Calculated properties

amorphous 1:1:2 indium-gallium-zinc oxide, O atom (neighbours Ga at 1.86 Å (which has 4 O), In at 2.07 Å (6 O), In at 2.09 Å (5 O)), non-defective cell, melt-quench realization 8; r²SCAN ΔSCF (remark: not checked against measurements; a learned potential made the glass); O 1s core-level binding energy shift relative to the O average in the defect-free film: 0.20 eV
bare MgO(100), O atom (bonded to C, and to Mg of the surface; one of 2 alike) of intact adsorbed Mo(CO)6, coverage 0.71 per nm²; PBEsol ΔSCF on r²SCAN+rVV10 geometries (remark: not checked against measurements; a bond of the surface opens); ΔE_B(O 1s) vs. O bonded to C in gas-phase molybdenum hexacarbonyl: -2.29 eV
pristine surface of amorphous Al2O3, O atom (bonded to H and C, and to Al of the surface) of intact adsorbed EtOH, at a coverage of 0.90/nm²; HSE06 ΔSCF on r²SCAN+rVV10 geometries (remark: not checked against measurements; one small patch, and a learned potential made the glass; at best metastable, as a reacted form is lower); ΔE_B O 1s relative to gas-phase EtOH O bonded to H and C: 1.78 eV
Al2O3 on InGaZnO4 (both amorphous), O atom (bonded to 1 Ga at 1.90 Å, 1 Zn at 1.97 Å and 2 In at 2.15 to 2.25 Å; 3.2 Å from the defect's centre; 7.0 Å into the amorphous InGaZnO4 from the other interface) at an O vacancy with added 2 H (charge +2; 6.8 Å into the amorphous InGaZnO4 from the interface) in a stack; PBEsol ΔSCF on HSE06 geometries (remark: atoms' shifts narrowly missed their lab check; one small model of the interface; includes a wider rearrangement of the stack; atoms move off their sites); ΔBE(O 1s) vs. the interior mean of defect-free amorphous InGaZnO4: 0.51 eV; initial-state (IS) core-level shift ΔE_IS of O 1s, with the mean binding energy inside the defect-free amorphous InGaZnO4 taken as zero: 0.39 eV; screening contribution to the O 1s binding-energy shift with respect to the average inside the a-InGaZnO4 without the defect: 0.12 eV
amorphous 3:2:1 indium-gallium-zinc oxide, hydroxyl's O at an O vacancy holding two H (charge +2); LAK ΔSCF on r²SCAN geometries (remark: a learned potential made the glass; without the cell's charged background, about 0.2 eV higher per unit of positive charge); average O 1s binding energy shift of 8 sites with respect to the O average in the defect-free film: 1.79 eV; O 1s core-level shift (CLS) from the mean O 1s BE of the defect-free film, minimum across 8 sites: 1.09 eV; XPS binding-energy shift of O 1s from the oxygen average in the defect-free film (highest value among 8 sites): 2.15 eV; O 1s core-level binding energy shift relative to the O average in the defect-free film, averaged over the 3 sites bonded to 2 In and 1 Ga: 1.74 eV; O 1s core-level binding energy shift relative to the O average in the defect-free film, averaged over the 4 sites bonded to 1 In and 1 Ga: 2.01 eV
m-HfO2(001)/a-SiO2 heterostructure, O atom (bonded to 4 Hf at 2.11 to 2.36 Å; 2.3 Å from the defect's centre; 5.2 Å into the monoclinic HfO2 from the interface) at an O vacancy (charge +1; spin moment 1 μB; 5.9 Å into the monoclinic HfO2 from the interface) in a stack; r²SCAN ΔSCF on HSE06 geometries (remark: atoms' shifts narrowly missed their lab check; one small model of the interface; the mean of any spin-split line); O 1s core-level shift relative to the same atom in the defect-free structure: 0.46 eV
amorphous In-Ga-Zn oxide (In:Ga:Zn = 4:1:1), O atom (neighbours In at 2.07 Å (which has 6 O), In at 2.16 Å (6 O), In at 2.23 Å (6 O), In at 2.41 Å (6 O)), defect-free, quenched sample 7; r²SCAN ΔSCF (remark: not checked against measurements; a learned potential made the glass); O 1s core-level binding energy shift relative to the O average in the defect-free film: -0.84 eV
(0001)-oriented wurtzite-phase ZnO, surface-hydroxylated to 5.6 bridging OH groups/nm², O atom (in C4H10AlO; bonded to C and Al, and to Zn of the surface) of the adsorbed product of the step O-H* + AlMe2(OiPr) → O-AlMe(OiPr)* + CH4, at a coverage of 0.92/nm²; r²SCAN ΔSCF on r²SCAN+rVV10 geometries (remark: not checked against measurements; the slab has an unscreened polarization field; the product may have lower forms); O 1s core-level shift (CLS) referenced to the O with bonded neighbors C and Al in the free Me2Al(OiPr) molecule: -2.03 eV; initial-state part of the O 1s shift (relative to O bonded to C and Al in gaseous AlMe2(OiPr)): -0.55 eV; final-state (screening) part of the O 1s shift (relative to O bonded to C and Al in gaseous AlMe2(OiPr)): -1.48 eV
amorphous InGaZnO4 with 6.9 OH per nm², O atom (in C6H19N3OTa; bonded to H and Ta) of the adsorbed product of the step O-Ta(NMe2)4* + H2O → O-Ta(NMe2)3(OH)* + HNMe2 (earlier: Ta(NMe2)5 binds at O-H and loses NMe2 as HNMe2), coverage 0.86 per nm²; HSE06 ΔSCF on r²SCAN+rVV10 geometries (remark: not checked against measurements; one small patch, and a learned potential made the glass; the surface is metastable, as it has a lower form; the product may have lower forms); O 1s binding energy shift relative to O bonded to 2 H in gas-phase H2O: -3.63 eV
(1-100) GaN capped with SiO2, O atom (bonded to 1 Si at 1.60 Å and 1 Ga at 1.84 Å with an angle of 124°; 3.5 Å from the defect's centre; 0.7 Å into the amorphous SiO2 from the interface) at an N vacancy with added 2 H (charge 0; spin moment 1 μB; 0.3 Å into the amorphous SiO2 from the interface) in a stack; HSE06 ΔSCF (remark: atoms' shifts narrowly missed their lab check; one small model of the interface; the mean of any spin-split line; atoms move off their sites; a lower structure may be missing); O 1s core-level shift relative to the same atom in the defect-free structure: -0.04 eV
Ge(100)-(2×1), with one H on each dimer atom, O atom (in Cl2MoO2; bonded to Mo) of reacted MoO2Cl2 (inserted into a surface Ge-Ge bond), coverage 0.78 per nm²; HSE06 ΔSCF on r²SCAN+rVV10 geometries (remark: not checked against measurements; other products may be lower; less sure, as electrons probably drifted into a level that the hole pulls down); O 1s binding energy shift relative to O bonded to Mo in gas-phase MoO2Cl2: -2.91 eV
SiO2/4H-SiC stack with (0001) and (000-1) interfaces, O atom (bonded to 2 Si at 1.60 to 1.76 Å with an angle of 116°; 2.9 Å from the defect's centre; 0.4 Å into the amorphous SiO2 from the interface at the C face (000-1) of 4H-SiC) at a Si vacancy (charge -1; spin moment 1 μB; 1.4 Å into the 4H-SiC from the interface at the C face (000-1) of 4H-SiC) in a stack; HSE06 ΔSCF (remark: atoms' shifts narrowly missed their lab check; one small model of the interface; the mean of any spin-split line; atoms move off their sites); ΔBE(O 1s) vs. the interior mean of defect-free amorphous SiO2: -2.28 eV
TiN(001)/m-HfO2(010)/TiN(001) stack, O atom (bonded to 3 Hf at 2.02 to 2.26 Å; 2.4 Å from the defect's centre; 4.5 Å into the monoclinic HfO2(010) from the electrode's outer plane) at an O vacancy (4.4 Å into the monoclinic HfO2(010) from the electrode's outer plane) in a stack; LAK ΔSCF on r²SCAN geometries (remark: atoms' shifts narrowly missed their lab check; one small model of the interface; the stack has a lower, rebuilt form; the shift's zero is unsure by a few tenths of an eV); O 1s core-level binding-energy shift ΔE_B from the mean peak position 3 to 5.5 Å from the metal in monoclinic HfO2(010) with the defect absent: -0.26 eV
aminated monoclinic HfO2(001), with 3.8 bridging NH2 and 3.8 bridging OH per nm², O atom (bonded to H and C; donating an H bond to N, donating an H bond to O) of intact adsorbed acetylacetone (enol), coverage 0.95 per nm²; PBEsol ΔSCF on r²SCAN+rVV10 geometries (remark: not checked against measurements; the surface is metastable, as it has a lower form; at best metastable, as a reacted form is lower); O 1s core-level shift (CLS) vs. O bonded to H and C in gas-phase Hacac: -0.18 eV
amorphous Si3N4 with 4.3 NH2 and 4.3 NH per nm², O atom (in a molecule with no bond to the surface; bonded to H and C; donating an H bond to O) of intact adsorbed hexafluoroacetylacetone (enol), coverage 0.86 per nm²; PBEsol ΔSCF on r²SCAN+rVV10 geometries (remark: not checked against measurements; one small patch, and a learned potential made the glass; the surface is metastable, as it has a lower form; at best metastable, as a reacted form is lower; less sure, as electrons probably drifted into a level that the hole pulls down; a charge-transfer final state, so the main line may lie higher); core-level O 1s binding-energy shift relative to O bonded to H and C in gaseous Hhfac: -2.30 eV
amorphous 5:1:3 indium-gallium-zinc oxide, O atom (of a hydroxyl; neighbours Zn at 2.05 Å (which has 5 O), In at 2.15 Å (5 O), In at 2.21 Å (5 O); H at 0.995 Å; 0.99 Å from the defect) at interstitial H (charge -1; as a hydroxyl; nearest metals In at 2.5 Å, In at 2.5 Å, Zn at 2.5 Å, In at 2.6 Å and In at 2.7 Å); r²SCAN ΔSCF (remark: a learned potential made the glass; it may ionize in a larger cell; metals trap two of the electrons, and in HSE06 such forms are almost never as stable as charge +1; includes a lasting rearrangement of the glass; without the cell's charged background, about 0.2 eV higher per unit of positive charge); O 1s core-level binding energy shift relative to the O average in the defect-free film: 1.23 eV